Simulation summary

compound & space group & system & method & remark & result & measured \\
\hline
ZrGeSi4N8 & Pm, #6 & - & rev-vdW-DF2 & doubtful: it includes the strain energy of another functional's geometry & energy of mixing from GeSi2N4 and ZrSi2N4 in the P21/m structure 35.84 meV/atom & - \\
NiPtTe2 & P-3m1, #164 & neutral antisite Pt on the Ni sublattice, 36 atoms per supercell, pure elements as reference & MACE-MPA-0 (machine-learned potential) & - & formation energy 0.1 eV & - \\
Ga3AlIn2N6 & P1, #1 & - & SevenNet-0 (machine-learned potential) & - & formation energy -0.5 eV/atom & - \\
2H-AlP & - & (11-20) slab, 5.8 Å slab & HSE06@PBE & - & computed band gap 2.0 eV & bulk AlP (zincblende, F-43m): band gap 2.45 eV (298 K, indirect) \\